DFT results

| crystal | space group | case | functional | remark | result |
|---|---|---|---|---|---|
| intermetallic LaAu2 | P6/mmm, No. 191 | - | WC | - | atomic volume 23.4 Å³/atom |
| LaYLu2O6 | P4/mmm | - | PBE | doubtful: it includes the strain energy of another functional's geometry | formation enthalpy -3.08 eV per atom |
| D022 TiAl3 | I4/mmm, No. 139 | - | PBEsol | - | atomic volume 15.6 Å³/atom |
| PBr3 | P6_3, No. 173 | - | LDA | - | CBM effective mass 1.13 m0 |
| Al4Se3Te3 | P2/m | +1.5% biaxial strain in the (001) plane | PBE+D3(BJ) | - | lattice constant a 6.710 angstrom; b-axis lattice constant 3.878 angstrom; lattice parameter c 9.447 angstrom; crystallographic density Dx 5.022 g/cc; mean nearest-neighbour distance 2.603 angstrom; smallest first-neighbour distance of tellurium 2.658 angstrom |
| trigonal Se | - | -2.4% biaxial strain in the (0001) plane | LDA | - | minimum optical phonon frequency ω_min at the Γ point (imaginary modes negative) 135.2 cm⁻¹ |
| Cs2Ba2Cl3Br3 | P-4m2 | - | PBE | - | CBM effective mass 0.44 m0 |
| ordered Ga0.4Al0.6P | C2, No. 5 | - | GFN1-xTB (tight binding) | - | atomic volume 21.8 Å³/atom |
| TiSi6C7 | R3m, No. 160 | +0.75% uniaxial strain along [0001] | PET-OMat-S (machine-learned potential) | - | E_strain 0.843 meV/atom; longitudinal stress in uniaxial tension (+) or compression (−) 3.274 GPa |
| Na4Ag4SeSTe2 | I4mm | - | PET-OMat-S+D3(BJ) (machine-learned potential) | - | atomic volume 22.2 Å³/atom |
| hafnium niobium carbide (Hf3Nb3C4) | P3m1, No. 156 | - | r2SCAN | - | N(E) within ~0.2 eV of EF 0.590 states/eV per atom |
| InGaAsSb | Pmm2 | on the lattice of InAlAsSb | SCAN | - | calculated energy band gap 0.00 eV |
| TeSe3 | P4/mmm, No. 123 | +1.6% uniaxial strain along [001] | LDA | - | N(E) within ~0.2 eV of EF 0.501 states/eV per atom; longitudinal stress in uniaxial tension (+) or compression (−) 1.648 GPa |
| Ru2FeSn | Fm-3m | - | MACE-MPA-0 (machine-learned potential) | - | K0 195 GPa |
| ordered Hf0.5Zr0.5N | P-6m2, No. 187 | -1.5% biaxial strain in the (0001) plane | PBE | - | lattice constant a 3.125 angstrom; lattice parameter c 16.54 angstrom; crystallographic density Dx 10.60 g/cc; mean nearest-neighbour distance 2.263 angstrom; smallest first-neighbour distance of zirconium 2.271 angstrom; largest Zr–ligand distance in the first coordination shell 2.289 angstrom |
| ordered Sn0.5Si0.5O2 | C2, No. 5 | +2.4% biaxial strain in the (010) plane | MACE-MPA-0+D3(BJ) (machine-learned potential) | - | atomic volume 18.5 Å³/atom |